DFT results

vacancy-ordered double perovskite Cs2ZrBr6 (Fm-3m) / r2SCAN+rVV10 / ρ: 4.43 g cm⁻³ / energy relative to competing phases: -99 meV atom⁻¹ / atomization energy per atom: 3.75 eV per atom
Ge₂TeI₂ (P3̄m1) / an optimally tuned hybrid (PBE-based, with a spin-orbit correction) / computed lowest direct band gap minus fundamental band gap from the optimally tuned hybrid: 0.00 eV
AlZnIr₂ (P4/mmm) / r²SCAN / E_form: -0.7 eV per atom
NaSCN (R3m) / HSE06 / net spin moment: 0.0 μB per atom
KBi3O6 (R3) / r2SCANh / volume per atom: 17 Å³/atom
Ga₂MgI₄ (C2/m) / DD-r2SCANH with spin-orbit coupling / Eg^dir − Eg (DD-r2SCANH): 0.17 eV
CrLiS₂ (R3m) / r²SCAN / maximum atomic magnetic moment μ_max: 2.74 μB / Js: 0.00 T / energy gain of the FM state over the most stable alternative spin configuration: -7 meV per magnetic atom; vs experiment: CrLiS2 (phase not stated): ordered moment = 2.26 μB (for Cr, 4.2 K)
LaThTaO6 (P321) / r²SCAN (remark: without LO-TO splitting) / highest phonon wavenumber at q = 0 (without LO–TO splitting): 748 cm⁻¹
CoMgB (Pnma) / r2SCAN, from the optical spectrum / Drude plasma frequency: 1.57 eV
HfZrSeS5 (Pm) / r2SCAN+rVV10, averaged at 300 K / average hole effective mass: 1.46 m0
LaLi₂Se₂I (P3̄m1) / a learned potential, at 300 K with vibrations, on a structure that the potential relaxed and DFT didn't / MLIP atomic volume at 300 K with phonon contributions: 26.31 Å³/atom
BiSrK (P6₃/mmc) / r2SCAN+rVV10 / E_form: -0.9 eV per atom
VTaAg₂O₆ (R3) / r²SCAN / computed min. direct gap: 1.76 eV
Ca2Pd2Zn (Immm) / PBEsol / ρ(300 K) for 8 nm × 8 nm wire: 13.6 μΩ cm
Na₂SrC₂O₆ (P1) / r²SCAN / E_form: -2.1 eV per atom
Ni₅SrP₃ (Cmcm) / r²SCAN / net spin moment: 0.0 μB per atom